According to r2SCAN, Pt₈Te [I4/mmm] has a shear modulus of 46.1 GPa, a Young's modulus of 130 GPa, a Poisson ratio of 0.41, a density of 19.5 g/cm³, a hydrostatic bulk modulus of 236 GPa and a universal anisotropy index of 0.67.
According to r2SCAN+rVV10, In₂SnSe₅ [P1] has a shear modulus of 10.5 GPa, a Young's modulus of 26.5 GPa, a Poisson ratio of 0.26, a density of 4.83 g/cm³, a hydrostatic bulk modulus of 15.5 GPa and a universal anisotropy index of 2.6.
At the r2SCAN level, Sc2CoSi2 [C2/m] shows a shear modulus of 84.2 GPa, a Young's modulus of 205 GPa, a Poisson ratio of 0.22, a density of 4.24 g/cm³, a hydrostatic bulk modulus of 121 GPa and a universal anisotropy index of 0.07.
At the r2SCAN level, La₃Pd₃Ge [Imm2] shows a shear modulus of 18.1 GPa, a Young's modulus of 50.0 GPa, a Poisson ratio of 0.38, a density of 7.73 g/cm³, a hydrostatic bulk modulus of 72.1 GPa and a universal anisotropy index of 0.40.
According to r2SCAN+rVV10, Ba₄SnTe₅ [I4/mmm] has a shear modulus of 18.5 GPa, a Young's modulus of 47.0 GPa, a Poisson ratio of 0.27, a density of 5.27 g/cm³, a hydrostatic bulk modulus of 33.9 GPa and a universal anisotropy index of 2.1.
According to r2SCAN+rVV10, La₆AsP₂Se₃ [C2/m] has a shear modulus of 42.8 GPa, a Young's modulus of 108 GPa, a Poisson ratio of 0.26, a density of 5.93 g/cm³, a hydrostatic bulk modulus of 75.6 GPa and a universal anisotropy index of 1.4.
According to r2SCAN, ScCu₂Ge₂ [I4/mmm] has a shear modulus of 55.0 GPa, a Young's modulus of 142 GPa, a Poisson ratio of 0.29, a density of 6.74 g/cm³, a hydrostatic bulk modulus of 114 GPa and a universal anisotropy index of 0.13.
According to r2SCAN, MnPd₃Pt₂ [Cmmm] has a shear modulus of 68.2 GPa, a Young's modulus of 183 GPa, a Poisson ratio of 0.34, a density of 14.2 g/cm³, a hydrostatic bulk modulus of 196 GPa and a universal anisotropy index of 0.92.
At the r2SCAN+U+rVV10 level, Sr₃Fe₂O₅Br₂ [I4/mmm] shows a shear modulus of 38.3 GPa, a Young's modulus of 94.0 GPa, a Poisson ratio of 0.23, a density of 5.14 g/cm³, a hydrostatic bulk modulus of 41.6 GPa and a universal anisotropy index of 2.5.
At the r2SCAN level, Sr₂LaSi₄ [Immm] shows a shear modulus of 41.8 GPa, a Young's modulus of 101 GPa, a Poisson ratio of 0.21, a density of 4.09 g/cm³, a hydrostatic bulk modulus of 58.3 GPa and a universal anisotropy index of 0.21.
At the r2SCAN level, Sc₈P₃NS₄ [R3̄m] shows a shear modulus of 77.8 GPa, a Young's modulus of 189 GPa, a Poisson ratio of 0.21, a density of 3.56 g/cm³, a hydrostatic bulk modulus of 109 GPa and a universal anisotropy index of 0.23.
At the r2SCAN level, Fe5Ir3 [Cmmm] shows a shear modulus of 115 GPa, a Young's modulus of 296 GPa, a Poisson ratio of 0.29, a density of 13.5 g/cm³, a hydrostatic bulk modulus of 237 GPa and a universal anisotropy index of 0.44.